Calculated properties

When the point defect C_O in α-Ga2O3 in No. 167 (defect charge -1, spin magnetic moment 1 μB) is calculated with PBEsol, the minimum principal value of the onsite force-constant tensor Φii of the carbon atom is 8.9 eV/Å², the on-site force constant of C along the intermediate principal axis is 19.9 eV/Å² and the on-site IFC of C (stiffest axis) is 25.7 eV/Å². We ran PBEsol on the point defect C_i in beta-Si3N4 (charge state -2) and found that its minimum principal value of the onsite force-constant tensor Φii of the carbon atom is 20.7 eV/Å², its on-site force constant of C along the intermediate principal axis is 33.6 eV/Å² and its on-site IFC of C (stiffest axis) is 36.2 eV/Å².